DFT results

YLuO3 in Pnma by PBEsol → CBM effective mass 0.44 mₑ
C18H16S2 in P21/c, at 3 gigapascals by PBEsol+D3 → CBM effective mass 2.27 mₑ
CuGaSi2O6 in R3, at 10 GPa by HSE06 → CBM effective mass 0.39 mₑ
potassium lead tribromide (KPbBr3) in Pnma by PBEsol → CBM effective mass 0.61 mₑ
PbCd2ZnSe4 in P1, P1-ordered, unlike-pair fraction 58% by r2SCAN → CBM effective mass 0.41 mₑ
As2SeTe2 in R-3m by optB88-vdW → CBM effective mass 0.08 mₑ
C5H5FBrN in P21/m, at 6 gigapascals by r2SCAN+D4 → CBM effective mass 1.24 mₑ
KBaHgBi in F-43m by HSE06 → CBM effective mass 0.19 mₑ
delafossite silver indium oxide in R-3m, (11-20) biaxial strain, ε = -1% by LDA (remark: doubtful: the gap is so narrow that the bands may be inverted) → CBM effective mass 0.30 mₑ
Ge6SnSi3C6 in Pm, (001) biaxial strain, ε = +1% by r2SCAN → CBM effective mass 0.32 mₑ
carbon diselenide (CSe2) in Cmce, at 3 gigapascals by rVV10 → CBM effective mass 0.68 mₑ
CH3F2NOS in P-1, at 2 GPa by r2SCAN+D4 → CBM effective mass 1.09 mₑ
YS2 in C2/m by TASK → CBM effective mass 0.45 mₑ
BiAlO3 in R3m by vdW-DF3-opt2 → CBM effective mass 0.31 mₑ
PbB2SnO6 in R-3 by LDA → CBM effective mass 0.51 mₑ
Mo3WTe8 in Imm2, -1.6% uniaxial strain along [100] by rev-vdW-DF2 (remark: doubtful) → CBM effective mass 0.47 mₑ
ScAl4N5 in Immm, (001) biaxial strain, ε = -3.6% by MGGAC → CBM effective mass 0.52 mₑ
PbCd3Te4 in R3m, at the lattice parameters of PbZn3Te4 by r2SCAN → CBM effective mass 0.45 mₑ
trilithium arsenate (Li3AsO4) in P-43n, (001) biaxial strain, ε = +3% by LDA → CBM effective mass 0.57 mₑ
ZnMgSe2 in Pmc21 by OFR2 → CBM effective mass 0.16 mₑ
tetragonal WO3 in P4/ncc by LDA (remark: doubtful: the cell's symmetry or starting geometry may have kept it from a lower structure) → CBM effective mass 0.23 mₑ [expt.: WO3 (P21/c): electron mass = 0.9 m_e (298 K, approximate value)]
zincblende beryllium sulphide in F-43m, (111) biaxial strain, ε = +0.75% by HSE06 → CBM effective mass 0.35 mₑ
C6H5FN2 in P-1, at 6 gigapascals by HSE06+D3(BJ) (remark: doubtful) → CBM effective mass 3.16 mₑ
Pb3Sn3SSe5 in P3m1 by TPSS (remark: doubtful: the gap is so narrow that the bands may be inverted) → CBM effective mass 0.16 mₑ
SrBi2TiO6 in R3, at 3 GPa by r2SCAN (remark: doubtful) → CBM effective mass 1.64 mₑ
cubic gallium(III) nitride, -0.8% uniaxial deformation along [110] by LDA → CBM effective mass 0.16 mₑ [expt.: unstrained GaN (zincblende, F-43m): electron mass = 0.15 m_e (band edge)]
nitrogen (N) in P-1, at 3 gigapascals by r2SCAN+D3(BJ) → CBM effective mass 1.03 mₑ
Ca2BiInS5 in Cmc21, at 2 gigapascals by PBEsol → CBM effective mass 0.27 mₑ
SrSn3Ti4O12 in Amm2, at 16 gigapascals by PBEsol → CBM effective mass 0.78 mₑ
Na2YSbTe4 in P2/m by LDA (remark: doubtful) → CBM effective mass 0.17 mₑ
Be2CdZnSe4 in I-42m by vdW-DF2 → CBM effective mass 0.13 mₑ
RbInAsH in P63mc by LDA → CBM effective mass 0.08 mₑ